DFT results

Crystal	System	Functional	Remark	Closest Cu(ads)–Al(surf) contact [Å]	Closest O(ads)–Al(surf) contact [Å]	Closest C(ads)–Al(surf) contact [Å]	Maximum Cu-C bond length within the adsorbate [Å]	Length of the longest C-C bond within the adsorbed species [Å]	Maximum O-C bond length within the adsorbate [Å]
Cu(hfac)(cod) adsorbed on Al-terminated θ-CuAl2(001) precovered with 15.9 Al per nm²	1.83 nm² cell, cod: 1,5-cyclooctadiene, hfac: hexafluoroacetylacetonate	rev-vdW-DF2	the surface itself rearranges	2.47	1.80	2.13	2.25	1.56	1.45